Simulation summary

formula & case & functional & ground-state q_Bader(Zr) [e] & final-state partial charge on Zr from Bader analysis, including the charge of the core hole [e] \\
\hline
clean monoclinic ZrO2(-111) slab & surface Zr atom (bonded to 6 O, and to F of the adsorbate; 1.2 Å below the adsorbate-free surface's top heavy atom) beside intact adsorbed CF4, coverage 0.75 per nm² & r2SCAN on r2SCAN+rVV10 geometries & 2.64 & 2.67 \\